We ran DFT-r2SCAN on an O dopant on a C site next to a B dopant on a C site in 3C-SiC (F-43m, #216) (3C polytype, charge state +1, point group Cs) and found that its mean distance from B to 3 Si neighbours (for the defect's B) is 1.891 Å, its mean distance from O to 3 Si neighbours (for the defect's O) is 1.924 Å and its net spin moment is 0 μB.